crystal & space group & case & method & remark & result \\
\hline
hexagonal Ti$_3$Ir$_3$SiGe$_2$ & P$\bar{6}$2m, no. 189 & - & PBEsol+DMFT & - & calculated VBM–CBM gap 0.00 eV \\
orthorhombic nickel sulfate & Cmcm, no. 63 & - & PBEsol+DMFT & not the ground state & largest long-lived d-shell local moment in the paramagnetic state 1.885 μB; maximum instantaneous local moment of a d shell 1.916 μB \\
tetragonal YCoBN & P4/nmm, no. 129 & neutral interstitial Y (Y$_\text{i}$), 32-atom cell, from the pure elements & DFT (PBEsol) & - & defect formation energy 8.58 eV \\
ZrMoN2 & R-3 & Nb substituting for Zr (site 2 of 2), 1 in 12 & optB88-vdW & - & N(E) within ~0.4 eV of E$_F$ 0.336 states/eV per atom \\
NbCuSe2 & P63mc & (11-20) surface, 8.8 Å film & HSE06 hybrid DFT & - & IP 4.68 eV \\
trigonal Sr$_3$TaTi$_2$O$_9$ & P$\bar{3}$m1, no. 164 & neutral O vacancy (V$_\text{O}$) (next to 2 Ti), 30-atom cell & r²SCAN+D3(BJ)-ATM & - & N(E) within ~0.4 eV of E$_F$ 0.285 states/eV per atom \\
monoclinic silver selenite & P2$_1$/c, no. 14 & Se-site Ga (Ga$_\text{Se}$), 1 in 8 & DFT (PBEsol) & - & total magnetization of the cell 0.996 μB; largest single-site spin moment (m$_{max}$) 0.176 μB \\
Mg2Cd2S3Se & Cm & (010) surface, 6.2 Å film & HSE06 hybrid DFT & - & calculated E$_g$ (direct) 3.320 eV \\
andalusite (Al$_2$SiO$_5$) & - & Al-site Cd (Cd$_\text{Al}$) (5-fold site), 1 in 8 & HSE06 hybrid DFT & doubtful: two programs disagree under PBEsol & ΔE$_{sub}$ 8.59 eV \\
tetragonal Sr$_2$PtNSb & P4/mmm, no. 123 & neutral Sb vacancy (V$_\text{Sb}$), 30-atom cell & r2SCAN meta-GGA & - & N(E) within ~0.4 eV of E$_F$ 0.256 states/eV per atom \\
trigonal BaV$_2$CoO$_8$(10$\bar{1}$0) slab & P$\bar{3}$, no. 147 & 4.5 Å film & DFT-LDA & doubtful: it includes the strain energy of another functional's geometry & surface formation energy 0.58 J m-2 \\
hexagonal BaCa$_3$Pd(10$\bar{1}$0) slab & P6$_3$/mmc, no. 194 & 14.1 Å film & DFT (PBEsol) & - & N(E) within ~0.2 eV of E$_F$ 0.975 states/eV per atom \\
hexagonal Ta$_6$FeGa$_2$ & P$\bar{6}$2m, no. 189 & - & r2SCAN meta-GGA & - & theoretical density 14.36 g/cm3; mean NN distance 2.611 Å; unit-cell parameter a 7.205 Å; unit-cell edge length c 3.294 Å; average bond length from Ga to its 9 closest atoms 2.737 Å \\
cubic WMo(111) slab & Fd$\bar{3}$m, no. 227 & 14.5 Å film & TM & - & WF 4.24 eV \\
rhombohedral HfTi$_4$C$_2$N$_3$ & R3m, no. 160 & - & r2SCAN meta-GGA & - & unit-cell parameter a 3.069 Å; unit-cell edge length c 37.51 Å \\
tetragonal Ti$_2$TaNbTe$_2$ & P4mm, no. 99 & - & MACE-MPA-0 (machine-learned potential) & doubtful: it includes the strain energy of another functional's geometry & TiNbTe–TiTaTe mixing energy (P4/nmm endmembers as reference) -3.293 meV/atom \\